First-principles data

ruthenium monosilicide (No. 221), vacancy-assisted Cr migration, Ru-site substitutional–vacancy pair, vacancy also on the Ru site | RPBE on r2SCAN geometries (remark: the same calculation in r2SCAN missed its lab check; may not be converged with the cell's size; an upper bound; sensitive to the numerical settings) | extrinsic diffusion activation energy (fixed vacancy concentration) 3.40 eV
Ru$_2$Al$_3$ (No. 139), vacancy-assisted Pd migration, Pd substituting for Al together with an Al vacancy as the initial state, whose lowest-energy solute-vacancy complex places Pd on an Ru site | PBEsol on r2SCAN geometries (remark: the same calculation in r2SCAN missed its lab check; an upper bound) | extrinsic diffusion activation energy (fixed vacancy concentration) 0.79 eV
tantalum nitride (No. 189), vacancy-assisted Os migration, Ta-site substitutional–vacancy pair, vacancy also on the Ta site | PBEsol on r2SCAN geometries (remark: the same calculation in r2SCAN missed its lab check; may not be converged with the cell's size) | extrinsic diffusion activation energy (fixed vacancy concentration) 3.47 eV
platinum dialuminide (No. 225), vacancy-assisted Zr migration, Al-site substitutional–vacancy pair, vacancy also on the Al site | DFT (r2SCAN) (remark: this method missed its lab check) | extrinsic diffusion activation energy (fixed vacancy concentration) 0.81 eV
IrAl (Pm-3m), Ge migration by the vacancy mechanism, on Ir's site, paired with a vacancy of Ir | PBEsol on r2SCAN geometries (remark: the same calculation in r2SCAN missed its lab check; an upper bound) | extrinsic diffusion activation energy (fixed vacancy concentration) 4.40 eV
hafnium nitride (No. 225), vacancy-assisted Y migration, Hf-site substitutional–vacancy pair, vacancy also on the Hf site | RPBE on r2SCAN geometries (remark: the same calculation in r2SCAN missed its lab check) | extrinsic diffusion activation energy (fixed vacancy concentration) 4.32 eV
trimolybdenum silicide (No. 223), vacancy-assisted Cr migration, Mo-site substitutional–vacancy pair, vacancy also on the Mo site | RPBE on r2SCAN geometries (remark: the same calculation in r2SCAN missed its lab check) | extrinsic diffusion activation energy (fixed vacancy concentration) 2.42 eV
RuTi (No. 221), vacancy-assisted Ca migration, Ca substituting for Ru together with an Ru vacancy as the initial state, whose lowest-energy solute-vacancy complex places Ca on an Ti site | optB86b-vdW on r2SCAN geometries (remark: the same calculation in r2SCAN missed its lab check; a structure wasn't relaxed in its final electronic state; may not be converged with the cell's size; an upper bound) | extrinsic diffusion activation energy (fixed vacancy concentration) 3.73 eV
tungsten carbide (No. 187), vacancy-assisted Sn migration, C-site substitutional–vacancy pair, vacancy also on the C site | RPBE on r2SCAN geometries (remark: the same calculation in r2SCAN missed its lab check; an upper bound) | extrinsic diffusion activation energy (fixed vacancy concentration) 3.26 eV
VN (P-6m2), Ni migration by the vacancy mechanism, on V's site, paired with a vacancy of V | DFT (r2SCAN) (remark: this method missed its lab check) | extrinsic diffusion activation energy (fixed vacancy concentration) 1.64 eV
hafnium carbide (No. 225), vacancy-assisted Ni migration, Hf-site substitutional–vacancy pair, vacancy also on the Hf site | RPBE on r2SCAN geometries (remark: the same calculation in r2SCAN missed its lab check; a lower path may be missing) | extrinsic diffusion activation energy (fixed vacancy concentration) 2.28 eV
nickel disilicide (No. 225), vacancy-assisted Co migration, Ni-site substitutional–vacancy pair, vacancy also on the Ni site | DFT (r2SCAN) (remark: this method missed its lab check; an upper bound) | extrinsic diffusion activation energy (fixed vacancy concentration) 4.05 eV
OsAl (Pm-3m), Be migration by the vacancy mechanism, on Os's site, paired with a vacancy of Os | RPBE on r2SCAN geometries (remark: the same calculation in r2SCAN missed its lab check; an upper bound) | extrinsic diffusion activation energy (fixed vacancy concentration) 2.39 eV
pentatitanium trisilicide (No. 193), vacancy-assisted Ga migration, Ti-site substitutional–vacancy pair, vacancy also on the Ti site | RPBE on r2SCAN geometries (remark: the same calculation in r2SCAN missed its lab check; an upper bound) | extrinsic diffusion activation energy (fixed vacancy concentration) 2.01 eV
cobalt disilicide (No. 225), vacancy-assisted Be migration, Si-site substitutional–vacancy pair, vacancy also on the Si site | PBEsol on r2SCAN geometries (remark: the same calculation in r2SCAN missed its lab check; an upper bound) | extrinsic diffusion activation energy (fixed vacancy concentration) 1.49 eV
scandium trialuminide (No. 221), vacancy-assisted Re migration, Al-site substitutional–vacancy pair, vacancy also on the Al site | PBEsol on r2SCAN geometries (remark: the same calculation in r2SCAN missed its lab check) | extrinsic diffusion activation energy (fixed vacancy concentration) 2.33 eV
zirconium disilicide (No. 63), vacancy-assisted Ru migration, replacing Zr, paired with a vacancy on the Zr sublattice, axis lengths c < a < b | DFT (r2SCAN) (remark: this method missed its lab check) | extrinsic diffusion activation energy (fixed vacancy concentration) 3.49 eV
Ti$_2$AlC (No. 194), vacancy-assisted Pd migration, Al-site substitutional–vacancy pair, vacancy also on the Al site | PBEsol on r2SCAN geometries (remark: the same calculation in r2SCAN missed its lab check) | extrinsic diffusion activation energy (fixed vacancy concentration) 0.74 eV
ScAl (No. 221), vacancy-assisted In migration, In substituting for Sc together with an Sc vacancy as the initial state, whose lowest-energy solute-vacancy complex places In on an Al site | optB86b-vdW on r2SCAN geometries (remark: the same calculation in r2SCAN missed its lab check; the whole cell distorts, so it may depend on the cell's size; an upper bound) | extrinsic diffusion activation energy (fixed vacancy concentration) 1.30 eV
IrSi (Pnma), Sn migration by the vacancy mechanism, on Si's site, paired with a vacancy of Si, axes b < a < c | DFT (r2SCAN) (remark: this method missed its lab check; an upper bound) | extrinsic diffusion activation energy (fixed vacancy concentration) 1.09 eV
divanadium nitride (No. 162), vacancy-assisted Zr migration, V-site substitutional–vacancy pair, vacancy also on the V site | RPBE on r2SCAN geometries (remark: the same calculation in r2SCAN missed its lab check) | extrinsic diffusion activation energy (fixed vacancy concentration) 2.26 eV
niobium diboride (No. 191), vacancy-assisted Si migration, Nb-site substitutional–vacancy pair, vacancy also on the Nb site | PBEsol on r2SCAN geometries (remark: the same calculation in r2SCAN missed its lab check; a structure wasn't relaxed in its final electronic state; an upper bound) | extrinsic diffusion activation energy (fixed vacancy concentration) 3.94 eV
TiAlN$_2$ (No. 141), vacancy-assisted Fe migration, ordered compound, not a random alloy, X_N–V_N pair (X = migrating atom) | RPBE on r2SCAN geometries (remark: the same calculation in r2SCAN missed its lab check; a lower path may be missing) | extrinsic diffusion activation energy (fixed vacancy concentration) 2.04 eV
HfB2 (P6/mmm), Bi migration by the vacancy mechanism, on Hf's site, paired with a vacancy of Hf | RPBE on r2SCAN geometries (remark: the same calculation in r2SCAN missed its lab check; may not be converged with the cell's size; an upper bound) | extrinsic diffusion activation energy (fixed vacancy concentration) 5.24 eV
Mo3Al (Pm-3n), Zr migration by the vacancy mechanism, on Mo's site, paired with a vacancy of Mo | RPBE on r2SCAN geometries (remark: the same calculation in r2SCAN missed its lab check; an upper bound) | extrinsic diffusion activation energy (fixed vacancy concentration) 3.08 eV